Calculated properties

Formula	Symmetry	System	Functional	Workfunction [eV]
IrO2 (iridium(IV) oxide)	No. 136	(101) slab	r²SCAN	5.33
La2InTe	R-3m	(10-11) surface	r²SCAN	2.64
ordered Mg2In2.5Al0.5(121) surface	No. 83	-	r²SCAN	3.83
SnIn2(20-1) surface	No. 12	-	r²SCAN+rVV10	4.18
PtPa2(130) surface	No. 69	-	r²SCAN	3.45
InZr(211) surface	No. 123	-	r²SCAN	3.84
PdNi2Sc6(011) surface	No. 71	spin-restricted	r²SCAN	3.59
W7Zr(312) surface	No. 123	-	r²SCAN	4.04
CaRh2Si	Pnma	(011) surface	r²SCAN	2.76
ZnCaSi(10-12) surface	No. 194	-	r²SCAN	3.80
Sc10Ge3Sb3(10-12) surface	No. 189	-	r²SCAN	3.62
KPt2	Fd-3m	(100) surface	r²SCAN	3.59
CuPS(010) surface	No. 62	-	r²SCAN+rVV10	5.30
In2Y2Se5(0001) surface	No. 164	-	r²SCAN+rVV10	5.81
La4SiO2	R-3m	(11-20) surface	r²SCAN+rVV10	2.64
Mg6Pd	Cmcm	(111) surface	r²SCAN	3.77
CuPt2(001) surface	No. 62	-	r²SCAN	5.36
Al3MnTa2(11-22) surface	No. 194	-	r²SCAN	4.33
Zn2MoHf3(11-21) surface	No. 164	-	r²SCAN	3.67
Hf3N(10-10) surface	No. 167	-	r²SCAN	3.20
GaNb5Sb2(100) surface	No. 140	-	r²SCAN	4.18
Bi2Ca(021) surface	No. 63	-	r²SCAN+rVV10	4.19
AuSe4S2Br2(1-10) surface	No. 2	-	r²SCAN+rVV10	5.47
Zn2MgBa(101) surface	No. 62	-	r²SCAN	2.39
CuZr2Si4(150) surface	No. 63	-	r²SCAN+rVV10	4.60
CoZr4N2(021) surface	No. 63	-	r²SCAN	3.24
V3Ti2C4(101) surface	No. 12	-	r²SCAN	4.03
Rh8Ru(411) surface	No. 139	-	r²SCAN	4.87
Os2TaSc(110) surface	No. 225	-	r²SCAN	4.48
eta′-Sn5Cu6(102) surface	-	-	r²SCAN	4.46
Al4RhNi3(111) surface	No. 123	spin-restricted	r²SCAN	4.75
BeTa2(301) surface	No. 140	-	r²SCAN	4.00